α-In2Se3-type AlGaSe2Te monolayer, atomic planes Se/Al/Te/Ga/Se from bottom to top, the polar form is the one with its fourfold metal below, lowest form kept from a search in a 1×1 cell, on the polar form's lattice, space group P3m1
functional: r2SCAN+rVV10
remark: not checked against measurements; rough, as the gap is nearly or fully closed; the polar form is unstable; only roughly relaxed, and may have returned to the polar or another known form
magnitude of the electrostatic potential step across it: 1.38 V
thickness between its outer atomic planes: 6.55 Å

one Bi atom on an unsupported 1H-MoS2 monolayer in which a single Mo is replaced with Re
functional: HSE06+rVV10 on r2SCAN+rVV10 geometries
remark: the same calculation in r2SCAN+rVV10 missed its lab check; may not be converged
binding energy (at its deepest site, against the free atom, positive if bound): 0.47 eV
energy relative to an adatom on the pristine sheet (at its deepest site): -0.10 eV

m-HfO2, Ca–C defect pair (CaHf–CO), charge -1, spin 1/2, on the O site with 3 Hf at a mean 2.08 Å, about C1 symmetry, nucleus: O with 3 Hf at 2.05 to 2.09 Å, 2.76 Å from the atom with the most spin
functional: HSE
isotropic ¹⁷O hyperfine coupling a: -12.5 MHz
axial ¹⁷O hyperfine coupling b (A∥ = a + 2b): -4.60 MHz
net spin on the atom (in its Voronoi cell): 0.029 electrons
net s spin on the atom (in its PAW sphere): 0.002 electrons
net p spin on the atom (in its PAW sphere): 0.021 electrons

inward diffusion of N at the Al/Ir-terminated IrAl(110) surface, the most weakly bound atom of an adsorbed layer of 5.9 N atoms/nm² (3 per cell), with the others left on the surface, from its most stable site on the surface to that up to 2.15 Å deep
functional: RPBE + harmonic transition-state theory on rescaled rev-vdW-DF2 geometries and vibrations
remark: not checked against measurements; the layer reconstructs the surface, and other reconstructions may be lower; metastable, as a structure with two adatoms bonded lies lower; a lower route may have been missed; the saddle leads to a state with another adatom moved
log10 of the rate constant in s⁻¹ (200 °C): -5.2
log10 of the rate constant in s⁻¹ (300 °C): -2.0
log10 of the rate constant in s⁻¹ (400 °C): 0.2

AlAs, Ge on the As site (GeAs), q = +1, S = 2/2, without phonon–carrier scattering, n_def = 1×10²⁰ cm⁻³
functional: PBEsol (partly with r2SCAN force constants) + T-matrix and Boltzmann transport
remark: the same calculation in r2SCAN missed its lab check on dopants that give free carriers; leaves out scattering by the defect's spin or reorientation; rough, as its electronic state depends on the k-points; sensitive to a small gap between the defect's levels
mean phonon-defect scattering rate from the mass change alone (0.5 THz): 1.9e-05 ns⁻¹
mean phonon-defect scattering rate from the mass change alone (1 THz): 0.00035 ns⁻¹
mean phonon-defect scattering rate from the mass change alone (1.5 THz): 0.0023 ns⁻¹
mean phonon-defect scattering rate from the mass change alone (2 THz): 0.014 ns⁻¹
mean phonon-defect scattering rate from the mass change alone (3 THz): 0.093 ns⁻¹
mean phonon-defect scattering rate from the mass change alone (4 THz): 0.10 ns⁻¹

ordered Ga0.875Al0.125As [F-43m], Rh on the Ga site (RhGa), chemically ordered alloy, 4a site, 4 As neighbors, mean bond length 2.46 Å
functional: r²SCAN
distance from the Rh atom to its nearest neighbour, As (charge -1): 2.36 Å
displacement of the Rh atom from the lattice site (charge -1): 0.08 Å
distance from the Rh atom to its nearest neighbour, As (charge -2): 2.40 Å
displacement of the Rh atom from the lattice site (charge -2): 0.10 Å

aqueous cleavage of the Si-O bond of Si(OH)3-OH by OH⁻ with N(CH3)4⁺, associative mechanism, 3 additional explicit waters, preformed etchant complex at 1 mol/L
functional: ωB97M-V/SMD//B3LYP-D4
remark: this method missed its lab check
gas-phase electronic part of the Gibbs energy barrier at 25 °C: 58.9 kJ/mol
continuum solvation part of the Gibbs energy barrier at 25 °C: -9.1 kJ/mol
zero-point part of the Gibbs energy barrier at 25 °C: -1.6 kJ/mol
thermal enthalpy part of the Gibbs energy barrier at 25 °C: -2.5 kJ/mol
entropic (-TΔS) part of the Gibbs energy barrier at 25 °C: 3.9 kJ/mol

gaseous PH2(SiH3), name: (silyl)phosphine
functional: G0W0@ωB97X-D3(BJ)//ωB97X-D3(BJ)
remark: not checked against measurements
binding energy of occupied level 7 (counted from the highest, with levels of like energy grouped): 20.8 eV

Ir(111) with one fcc-bound O atom per four top-layer Ir atoms (2×2 periodicity), W atom (in Cl3OW; bonded to O and 3 Cl, and to O and Ir of the surface) of reacted WOCl4 (split into Cl3OW (on Ir and O) and Cl (on Ir)), surface coverage 0.98 nm⁻²
functional: r2SCAN+rVV10
remark: other products may be lower
bond length W-O: 1.69 Å
shortest bond length W-Cl: 2.37 Å
longest bond length W-Cl: 2.40 Å
bond length W-O (to the surface): 1.78 Å
bond length W-Ir (to the surface): 3.20 Å
height above the adsorbate-free surface's top heavy atom: 1.6 Å

In-Ga-O in the amorphous phase (In:Ga at. ratio 2:1), O atom (neighbours In at 2.11 Å (which has 6 O), In at 2.18 Å (4 O), In at 2.24 Å (5 O), In at 2.52 Å (7 O); 3.46 Å from the defect) at an O vacancy holding one H (charge -1; as H on metal; the missing O was bonded to 2 In and 2 Ga; nearest metals In at 1.6 Å, In at 2.0 Å, Ga at 2.2 Å, Ga at 3.0 Å and Ga at 3.3 Å)
functional: HSE06 on r2SCAN geometries
remark: such values missed their lab check; a learned potential made the glass; it may ionize in a larger cell; metals trap two of the electrons, and in HSE06 such forms are almost never as stable as charge +1; includes a lasting rearrangement of the glass
quadrupole coupling C_Q of ¹⁷O: 1.78 MHz
field-gradient asymmetry η: 0.86

Zr interface diffusion at the Cu(111) ∥ Ti(0001) CSL interface, 4:3 lattice match, 30° rotation, strains of -0.6% and -0.6% in Ti
functional: r²SCAN
remark: this method missed its lab check; an idealized interface; may depend on the cell's width
activation energy including any defect formation (along [-101]): 1.12 eV
activation energy including any defect formation (along [1-21]): 1.12 eV
activation energy in the easiest direction minus the bulk's: -0.44 eV
activation energy in the easiest direction minus the bulk's, plus the segregation energy: -0.55 eV

GaF3 (01-12) facet at its site of sixfold coordination, reaction Ga* + F* + HCOOH(g) → Ga(HCOO)* + HF(g) at a top Ga atom (originally bonded to 6 F), surface unit cell of 2.01 nm²
functional: r2SCAN+rVV10
remark: not checked against measurements; a state may be metastable
reaction energy of the ligand's uptake: -1.15 eV